Calculated properties

Hg3ZnS4 (Amm2) (Imm2 order) was studied in PET-OMat-S (machine-learned potential), where its E_form equals -0.28 eV per atom. Tl3AsSe3 (R3m) (+0.75% uniaxial strain along [1-100]) was studied in PET-OMAD-S (machine-learned potential), where its E_strained − E_unstrained equals 0.048 meV/atom and its uniaxial stress (+ tensile, − compressive) equals 0.084 GPa. TiSHCl (R3m) was studied in PBEsol+DMFT, where its largest persistent d-electron local moment in the paramagnet equals 0.043 μB and its instantaneous d-shell moment (maximum over sites) equals 1.488 μB. TiWS3Se (P3m1) was studied in HSE06+D3(BJ), where its E_form equals -1.12 eV per atom. Within r2SCAN meta-GGA, Ag2MnSnS4 (I-4) is found to have a magnetization M of 0.00 μB/atom. Ca5PdAg4 (P4/mmm) (+1% uniaxial strain along [100]) was studied in HSE06 hybrid DFT, where its cell volume per atom equals 25.6 Å³/atom. Within ωB97X, BaPbMnO4 (I4mm) is found to have a calculated E_gap of 5.52 eV. RuIrO4 (Cmmm) (uniaxially strained by +2% along [010]) was studied in optB88-vdW, where its electronic density of states near the Fermi level (within about 0.2 eV) equals 0.495 states/eV per atom, its E_strained − E_unstrained equals 5.541 meV/atom and its uniaxial stress (+ tensile, − compressive) equals 8.109 GPa. Bi2O2Te (I4/mmm) was studied in HSE12, where its cell volume per atom equals 20.0 Å³/atom. FePt3Ni4 (Immm) was studied in PET-OMat-S (machine-learned potential), where its frequency of the lowest Γ-point optical mode (negative values denote imaginary frequencies) equals 96.49 cm-1. vanadium(IV) telluride (R3m) was studied in rev-vdW-DF2, where its length of lattice vector a equals 3.597 angstrom, its c-axis length equals 20.01 angstrom, its crystal density equals 6.799 g/cc, its avg. NN distance rNN equals 2.701 angstrom, its d_min(Te–first shell) equals 2.698 angstrom and its maximum distance from Te to its first-shell neighbors equals 2.707 angstrom. Within PET-OMat-S (machine-learned potential), TaPd2Cu (I4/mmm) (remark: without LO-TO splitting) is found to have a highest optical phonon frequency at Γ of 215 cm-1.